With RPBE on rescaled r²SCAN geometries, we obtain for a freestanding 0.47-nm-diameter nanowire oriented along the [100] direction of hafnium disilicide [Cmcm] (4 atoms/cell, cell formula HfSi3, 300 K, I ∥ wire axis) (remark: not checked against measurements) a conductance in the ballistic limit of 2.02 G₀, a ballistic Landauer conductance per cross-sectional area G/A of 0.867 ×10¹⁵ S/m², a specific ballistic conductance (G/A) divided by its bulk value of 2.28, a conductivity relative to bulk at the same constant relaxation time of 2.81 and a percentage of ballistic conductance carried by majority-spin electrons of 51 %.

Calculations on the reaction O-GaEt2* + O3 → O-GaEt(CH2CH2-OOOH)* (oxidant's insertion; following O-H* + GaEt3 → O-GaEt2* + C2H6; the grafted Ga is bonded to one O and one OH of the surface) on hydroxylated β-Ga2O3(010), with 5.8 terminal OH and 5.8 bridging OH per nm² (1.37 nm² cell) with RPBE//r²SCAN+rVV10 (remark: not checked against measurements; a higher saddle may lie on the way; a lower path may exist; one determinant describes ozone poorly) yield a ΔETS with reactants at infinite separation as reference of 0.45 eV and an energy barrier of the reverse step of 1.66 eV.